Simulation summary

The (101) surface of NaFeS2 in I-42d was studied in r²SCAN (remark: perhaps lowered by a distortion), where its surface energy γ equals 0.68 J/m^2.

a Sc6Ir16Si7(111) slab in Fm-3m, no. 225 was studied in r²SCAN, where its surface energy γ equals 1.92 J/m^2.

a Ca3TbAlTi3O12(101) slab in Pc, no. 7 was studied in r²SCAN, where its surface energy γ equals 1.39 J/m^2.

Within r²SCAN, a LuRu(111) slab in Pm-3m, no. 221 is found to have a surface energy γ of 1.98 J/m^2.

a B2 RuGa(211) slab in Pm-3m, no. 221 was studied in r²SCAN, where its surface energy γ equals 2.16 J/m^2.

a Be2ZnP2(100) slab in P-4m2, no. 115 was studied in r²SCAN, where its surface energy γ equals 0.60 J/m^2.

Within r²SCAN, a BiNbReO6(010) slab in P21, no. 4 is found to have a surface energy γ of 1.02 J/m^2.

Within r²SCAN, a Ba2Si5N8(101) slab in Pmn21, no. 31 (remark: perhaps lowered by a distortion) is found to have a surface energy γ of 1.78 J/m^2.